Computed values

At the r²SCAN+rVV10, against HSE06's band edges level, Mo_P in Sr2AuP in #11 shows a donor CTL below the CB minimum of 0.31 eV and an ionisation energy of the defect's deepest level with respect to the closer band edge of 0.56 eV.
According to r²SCAN+rVV10, against HSE06's band edges, Co_i in Sn3GeTe4 in #160 has a donor CTL below the CB minimum of 0.07 eV and an ionisation energy of the defect's deepest level with respect to the closer band edge of 0.07 eV.
At the r²SCAN, against HSE06's band edges level, Ge_i in ZrSnO4 in #65 shows a donor CTL below the CB minimum of 0.38 eV and an ionisation energy of the defect's deepest level with respect to the closer band edge of 0.60 eV.
At the a hydrogen-like model (on r²SCAN's band mass) level, Li_i in zincblende ZnSe (remark: a hydrogen-like estimate) shows a donor CTL below the CB minimum of 0.02 eV and an ionisation energy of the defect's deepest level with respect to the closer band edge of 0.02 eV.